First-principles data

r2SCAN+rVV10 on rescaled r2SCAN geometries run on Hf (P6_3/mmc), O–vacancy complex, equilibrium vacancies, 1 bar H2O + 1 bar H2, compound formation excluded (remark: not checked against measurements; a site further from the vacancy may bind it more; beyond the dilute limit, so only a formal value) finished: log₁₀ solubility of O (O/host atomic ratio) at 100 °C = 15.6, log₁₀ solubility of O (O/host atomic ratio) at 400 °C = 8.1, log₁₀ solubility of O (O/host atomic ratio) at 800 °C = 4.8
r2SCAN+rVV10 on rescaled r2SCAN geometries run on Al (Fm-3m), O–vacancy complex, equilibrium vacancies, 1 bar O2, compound formation excluded (remark: not checked against measurements; beyond the dilute limit, so only a formal value) finished: log₁₀ solubility of O (O/host atomic ratio) at 100 °C = 35.5, log₁₀ solubility of O (O/host atomic ratio) at 400 °C = 18.0, log₁₀ solubility of O (O/host atomic ratio) at 800 °C = 9.9
r2SCAN+rVV10 on rescaled r2SCAN geometries run on Al3Sc (Pm-3m), interstitial oxygen, H2O and H2 partial pressures of 1 bar each, compound formation neglected (remark: not checked against measurements; beyond the dilute limit, so only a formal value) finished: log₁₀ solubility of O (O/host atomic ratio) at 100 °C = 9.4, log₁₀ solubility of O (O/host atomic ratio) at 400 °C = 4.4, log₁₀ solubility of O (O/host atomic ratio) at 800 °C = 2.2
RPBE on rescaled r2SCAN geometries run on Au (Fm-3m), O trapped at a vacancy, vacancies in equilibrium, under 1 bar of O2, if no compound forms (remark: not checked against measurements) finished: log₁₀ solubility of O (O/host atomic ratio) at 100 °C = -22.6, log₁₀ solubility of O (O/host atomic ratio) at 400 °C = -14.0, log₁₀ solubility of O (O/host atomic ratio) at 800 °C = -9.9
RPBE on rescaled r2SCAN geometries run on TiSi2 (Fddd), interstitial oxygen, H2O and H2 partial pressures of 1 bar each, compound formation neglected (remark: not checked against measurements) finished: log₁₀ solubility of O (O/host atomic ratio) at 100 °C = -24.6, log₁₀ solubility of O (O/host atomic ratio) at 400 °C = -14.5, log₁₀ solubility of O (O/host atomic ratio) at 800 °C = -9.7
RPBE on rescaled r2SCAN geometries run on Mo (Im-3m), interstitial oxygen, H2O and H2 partial pressures of 1 bar each, compound formation neglected (remark: the same calculation in r2SCAN missed its lab check on heats of solution) finished: log₁₀ solubility of O (O/host atomic ratio) at 100 °C = -34.2, log₁₀ solubility of O (O/host atomic ratio) at 400 °C = -19.2, log₁₀ solubility of O (O/host atomic ratio) at 800 °C = -12.1
PBEsol on rescaled r2SCAN geometries run on Cu (Fm-3m), O–vacancy complex, equilibrium vacancies, 1 bar H2O + 1 bar H2, compound formation excluded (remark: not checked against measurements) finished: log₁₀ solubility of O (O/host atomic ratio) at 100 °C = -40.5, log₁₀ solubility of O (O/host atomic ratio) at 400 °C = -22.8, log₁₀ solubility of O (O/host atomic ratio) at 800 °C = -14.4
RPBE on rescaled r2SCAN geometries run on Rh (Fm-3m), O–vacancy complex, equilibrium vacancies, 1 bar O2, compound formation excluded (remark: not checked against measurements) finished: log₁₀ solubility of O (O/host atomic ratio) at 100 °C = -26.0, log₁₀ solubility of O (O/host atomic ratio) at 400 °C = -16.1, log₁₀ solubility of O (O/host atomic ratio) at 800 °C = -11.4
r2SCAN+rVV10 on rescaled r2SCAN geometries run on TaN (P-62m), interstitial O, under 1 bar each of H2O and H2, if no compound forms (remark: not checked against measurements; beyond the dilute limit, so only a formal value) finished: log₁₀ solubility of O (O/host atomic ratio) at 100 °C = -0.6, log₁₀ solubility of O (O/host atomic ratio) at 400 °C = -1.6, log₁₀ solubility of O (O/host atomic ratio) at 800 °C = -1.9
RPBE on rescaled r2SCAN geometries run on CuAl2 (I4/mcm), interstitial O, under 1 bar each of H2O and H2, if no compound forms (remark: not checked against measurements; beyond the dilute limit, so only a formal value) finished: log₁₀ solubility of O (O/host atomic ratio) at 100 °C = 12.0, log₁₀ solubility of O (O/host atomic ratio) at 400 °C = 5.5, log₁₀ solubility of O (O/host atomic ratio) at 800 °C = 2.7
r²SCAN run on Mo3Si (Pm-3n), interstitial O, under 1 bar each of H2O and H2, if no compound forms (remark: not checked against measurements) finished: log₁₀ solubility of O (O/host atomic ratio) at 100 °C = -41.1, log₁₀ solubility of O (O/host atomic ratio) at 400 °C = -23.6, log₁₀ solubility of O (O/host atomic ratio) at 800 °C = -15.3
r²SCAN run on Zr (P63/mmc), O trapped at a vacancy, vacancies in equilibrium, under 1 bar of O2, if no compound forms (remark: not checked against measurements; a site further from the vacancy may bind it more; beyond the dilute limit, so only a formal value) finished: log₁₀ solubility of O (O/host atomic ratio) at 100 °C = 46.4, log₁₀ solubility of O (O/host atomic ratio) at 400 °C = 24.1, log₁₀ solubility of O (O/host atomic ratio) at 800 °C = 13.8
RPBE on rescaled r2SCAN geometries run on Ir (Fm-3m), O–vacancy complex, equilibrium vacancies, 1 bar O2, compound formation excluded (remark: not checked against measurements) finished: log₁₀ solubility of O (O/host atomic ratio) at 100 °C = -32.4, log₁₀ solubility of O (O/host atomic ratio) at 400 °C = -19.7, log₁₀ solubility of O (O/host atomic ratio) at 800 °C = -13.8
PBEsol on rescaled r2SCAN geometries run on NiAl (Pm-3m), interstitial oxygen, H2O and H2 partial pressures of 1 bar each, compound formation neglected (remark: not checked against measurements) finished: log₁₀ solubility of O (O/host atomic ratio) at 100 °C = -26.0, log₁₀ solubility of O (O/host atomic ratio) at 400 °C = -14.7, log₁₀ solubility of O (O/host atomic ratio) at 800 °C = -9.3
r2SCAN+rVV10 on rescaled r2SCAN geometries run on W (Pm-3n), O–vacancy complex, the lowest of the inequivalent W sites, vacancies in equilibrium, under 1 bar each of H2O and H2, if no compound forms (remark: not checked against measurements) finished: log₁₀ solubility of O (O/host atomic ratio) at 100 °C = -55.2, log₁₀ solubility of O (O/host atomic ratio) at 400 °C = -31.2, log₁₀ solubility of O (O/host atomic ratio) at 800 °C = -20.0
PBEsol on rescaled RPBE geometries run on Co (Fm-3m), O trapped at a vacancy, ferromagnetic, vacancies in equilibrium, under 1 bar each of H2O and H2, if no compound forms (remark: not checked against measurements) finished: log₁₀ solubility of O (O/host atomic ratio) at 100 °C = -41.6, log₁₀ solubility of O (O/host atomic ratio) at 400 °C = -23.6, log₁₀ solubility of O (O/host atomic ratio) at 800 °C = -15.0
r²SCAN run on Ni3Al (Pm-3m), interstitial O, under 1 bar each of H2O and H2, if no compound forms (remark: not checked against measurements; run without spin, though r2SCAN would give the crystal moments) finished: log₁₀ solubility of O (O/host atomic ratio) at 100 °C = -27.8, log₁₀ solubility of O (O/host atomic ratio) at 400 °C = -16.4, log₁₀ solubility of O (O/host atomic ratio) at 800 °C = -10.9
PBEsol on rescaled r2SCAN geometries run on RuAl (Pm-3m), interstitial oxygen, at 1 bar O2, assuming no compound formation (remark: not checked against measurements; beyond the dilute limit, so only a formal value) finished: log₁₀ solubility of O (O/host atomic ratio) at 100 °C = 5.6, log₁₀ solubility of O (O/host atomic ratio) at 400 °C = 1.1, log₁₀ solubility of O (O/host atomic ratio) at 800 °C = -1.0
r2SCAN+rVV10 on rescaled r2SCAN geometries run on Nb (Im-3m), O trapped at a vacancy, vacancies in equilibrium, under 1 bar of O2, if no compound forms (remark: not checked against measurements; beyond the dilute limit, so only a formal value) finished: log₁₀ solubility of O (O/host atomic ratio) at 100 °C = 26.5, log₁₀ solubility of O (O/host atomic ratio) at 400 °C = 13.0, log₁₀ solubility of O (O/host atomic ratio) at 800 °C = 6.8
PBEsol on rescaled r2SCAN geometries run on Pd (Fm-3m), interstitial oxygen, H2O and H2 partial pressures of 1 bar each, compound formation neglected (remark: the same calculation in r2SCAN missed its lab check on heats of solution; run without spin, though r2SCAN would give the crystal moments) finished: log₁₀ solubility of O (O/host atomic ratio) at 100 °C = -46.4, log₁₀ solubility of O (O/host atomic ratio) at 400 °C = -26.6, log₁₀ solubility of O (O/host atomic ratio) at 800 °C = -17.2
r2SCAN+rVV10 on rescaled r2SCAN geometries run on Pd2Si (P-62m), interstitial oxygen, at 1 bar O2, assuming no compound formation (remark: not checked against measurements; beyond the dilute limit, so only a formal value) finished: log₁₀ solubility of O (O/host atomic ratio) at 100 °C = 3.4, log₁₀ solubility of O (O/host atomic ratio) at 400 °C = 0.1, log₁₀ solubility of O (O/host atomic ratio) at 800 °C = -1.3
r2SCAN+rVV10 on rescaled r2SCAN geometries run on Pt (Fm-3m), interstitial oxygen, H2O and H2 partial pressures of 1 bar each, compound formation neglected (remark: the same calculation in r2SCAN missed its lab check on heats of solution; run without spin, though r2SCAN would give the crystal moments) finished: log₁₀ solubility of O (O/host atomic ratio) at 100 °C = -52.6, log₁₀ solubility of O (O/host atomic ratio) at 400 °C = -30.0, log₁₀ solubility of O (O/host atomic ratio) at 800 °C = -19.4
RPBE on rescaled r2SCAN geometries run on ScAl (Pm-3m), interstitial oxygen, at 1 bar O2, assuming no compound formation (remark: not checked against measurements; beyond the dilute limit, so only a formal value) finished: log₁₀ solubility of O (O/host atomic ratio) at 100 °C = 50.7, log₁₀ solubility of O (O/host atomic ratio) at 400 °C = 26.1, log₁₀ solubility of O (O/host atomic ratio) at 800 °C = 14.8
PBEsol on rescaled RPBE geometries run on Ni (Fm-3m), interstitial oxygen, ferromagnetic host, exposed to H2O and H2 at 1 bar each, provided no compound precipitates (remark: the same calculation in RPBE missed its lab check on heats of solution) finished: log₁₀ solubility of O (O/host atomic ratio) at 100 °C = -41.5, log₁₀ solubility of O (O/host atomic ratio) at 400 °C = -23.9, log₁₀ solubility of O (O/host atomic ratio) at 800 °C = -15.6
RPBE on rescaled r2SCAN geometries run on Ta (Im-3m), O–vacancy complex, equilibrium vacancies, 1 bar H2O + 1 bar H2, compound formation excluded (remark: not checked against measurements) finished: log₁₀ solubility of O (O/host atomic ratio) at 100 °C = -13.1, log₁₀ solubility of O (O/host atomic ratio) at 400 °C = -7.9, log₁₀ solubility of O (O/host atomic ratio) at 800 °C = -5.2
r²SCAN run on TiN (Fm-3m), interstitial oxygen, at 1 bar O2, assuming no compound formation (remark: not checked against measurements) finished: log₁₀ solubility of O (O/host atomic ratio) at 100 °C = -32.4, log₁₀ solubility of O (O/host atomic ratio) at 400 °C = -20.3, log₁₀ solubility of O (O/host atomic ratio) at 800 °C = -14.6